We ran r²SCAN + Landauer transport on zinc at the Σ7 twist grain boundary on the (0001) plane of hcp ruthenium (on Ru sites, solute coverage 2.26 atoms/nm²) (remark: this method missed its lab check on pure metals' clean boundaries; the solute changed the boundary's structure; may not be converged) and found that its additional specific resistance due to the solute is 0.226 fΩ m², its specific resistance is 0.853 fΩ m², its mean electron reflectivity is 59.0 % and its Landauer conductance divided by cross-sectional area is 0.6916 ×10¹⁵ S/m². When an O atom (bonded to 1 In and 2 Ga; 2.75 Å from the defect) at an O vacancy (charge 0; the missing O was bonded to 1 In and 2 Ga; nearest metals Ga at 1.5 Å, In at 1.5 Å, Ga at 2.5 Å, Ga at 3.3 Å and In at 3.4 Å) in amorphous In-Ga oxide (In:Ga = 1:2) is calculated with HSE06 on r²SCAN geometries (remark: such values missed their lab check; a learned potential made the glass), the ¹⁷O C_Q is 5.18 MHz. When an As vacancy with added 2 H near the interface of Al2O3 on cation-terminated In0.5Ga0.5As(001) (2.0 Å into the In0.5Ga0.5As from interface 1, the upper cation-terminated (001) face of In0.5Ga0.5As against Al2O3) is calculated with HISS (remark: one site in one model; one charge is only metastable; includes a wider rearrangement of the stack; the same calculation in HSE06 missed its lab check), the trap energy E$_T$ − E$_V$ for the +1/0 transition, with respect to the In$_{0.5}$Ga$_{0.5}$As valence band is 0.89 eV. When GaSb (F-43m) with S replacing 3.12% of the Sb atoms (5.5×10²⁰ cm⁻³) (r2SCAN+rVV10-optimized lattice of the undoped material, ordered uncharged dopants) is calculated with DFT (r2SCAN) (remark: not checked against measurements), the change in the Fermi level's height above the CBM on including SOC (rigid bands of the undoped host filled with as many electrons) is -0.003 eV. We ran r²SCAN+rVV10 on rescaled r²SCAN geometries on Cl bound to the Mo vacancy in Mo$_2$C (space group Pbcn, no. 60) (remark: not checked against measurements; the lowest interstitial has a host atom off its site, which may take a high barrier to reach; in the undisturbed crystal it would dissolve less, bind to vacancies more strongly and perhaps move faster) and found that its base-10 logarithm of the number of vacancies per host atom needed to bind half of the chlorine atoms at 100 °C is -55.9, its base-10 logarithm of the number of vacancies per host atom needed to bind half of the chlorine atoms at 400 °C is -31.1 and its base-10 logarithm of the number of vacancies per host atom needed to bind half of the chlorine atoms at 800 °C is -19.6. When the recoil ejection of AlF from the surface of initially clean α-Al$_2$O$_3$(0001) after substitution of O by 2 F (7.3 nm⁻²) (AlF kicked as a whole normal to and out of the surface, 1 Al-O and 2 Al-F bonds to the surface, Al lying 0.88 Å below the top atom, 1.37 nm² lateral cell, 0 K) is calculated with RPBE on r²SCAN geometries (remark: not checked against measurements), the energy to remove a neutral AlF fragment to infinity without any relaxation is 10.25 eV. We ran RPBE on r²SCAN geometries on the recoil ejection of Cl from the surface of Si(110), with one H on each top Si atom, then modified (added HCl: 2.4 per nm²) (kick along the outward normal to the Cl atom, which has 1 Cl-Si bond to the surface and lies 1.01 Å below the highest atom, 1.25 nm² cell at 0 K) (remark: the same calculation in r2SCAN missed its lab check on differences between elements' cohesive energies) and found that its unrelaxed binding energy of Cl (cost of removal as a neutral atom, all atoms fixed) is 4.30 eV. We ran detailed balance with unit sticking on rev-vdW-DF2 on adsorbed CH$_3$NCH$_2$ on Al-terminated Ni$_2$Al$_3$(10$\bar{1}$1) (remark: this method missed its lab check on binding energies) and found that its desorption rate constant at 200 °C, log10(k/s⁻¹) is -8.2, its desorption rate constant at 300 °C, log10(k/s⁻¹) is -3.7 and its desorption rate constant at 400 °C, log10(k/s⁻¹) is -0.5. We ran r²SCAN-D4/SMD//B3LYP-D4 on aqueous Si–N bond cleavage in Si(NHSiH$_3$)$_2$(NH$_2$)-NHSiH$_3$ (Si3N4 cluster model) by H2O with the assistance of NH$_3$ (3 added explicit waters, c(etchant) = 1 mol/L, along the associative path) (remark: this method missed its lab check) and found that its ΔG(separated reactants → reactant complex) at 25 °C is 15.5 kJ mol⁻¹, its ΔG‡(TS1) vs. separated reactants (Si–O formation + H transfer, 25 °C) is 51.5 kJ mol⁻¹, its ΔG(INT1, adduct) at 25 °C relative to separated reactants is 55.4 kJ mol⁻¹, its TS2 free energy referenced to the free reactants (H-transfer step, T = 25 °C) is 50.1 kJ mol⁻¹, its Gibbs free energy change from the separated reactants to the second intermediate, an adduct, at 25 °C is 5.0 kJ mol⁻¹ and its Gibbs free energy of TS3 (H transfer) relative to the separated reactants at 25 °C is 48.3 kJ mol⁻¹. When Fe replacing Ga at the As-core Frank partial of vacancy type in GaAs (space group F$\bar{4}$3m, no. 216) ((111) stacking fault bounded by a 1/3⟨111⟩ partial running along ⟨110⟩, minimum-energy core found, linear defect density 1 per 16.0 Å) is calculated with DFT (r2SCAN) (remark: this method missed its lab check in Si; includes the potential of a charged line, which depends on the cell), the dislocation binding energy of the defect with charge -1, positive if attractive is 0.54 eV. We ran transition-state theory with Eckart tunneling on ωB97M-V//ωB97X-D3(BJ) on the gas-phase reaction Hf(MeCp)2(CH3)2 + cyclo[OSiH2OSiH2] → Hf(OSiH2OSiH2(cyclo[C(CH3)CHCHCHCH]))(MeCp)(CH3)2 (second reactant: a molecular model of a siloxane ring of two Si; surface modeled: silica) (remark: not checked against measurements; part of the path wasn't followed, so the barrier may be higher) and found that its high-pressure-limit log₁₀(reaction efficiency per collision) at 100 °C is -17.4, its high-pressure-limit log₁₀(reaction efficiency per collision) at 200 °C is -15.0, its high-pressure-limit log₁₀(reaction efficiency per collision) at 300 °C is -13.4 and its high-pressure-limit log₁₀(reaction efficiency per collision) at 400 °C is -12.2. When a vacancy of P next to interstitial H in zinc-blende GaP (space group F-43m) (charge 0, C2v symmetry, local vibrational mode: the highest of 3) is calculated with RPBE at r²SCAN's lattice (remark: the cell may be too small; may depend on the cell's size and k-points; rough, as the stretch pulls hard on its neighbours), the wave number within the harmonic approximation is 898 1/cm.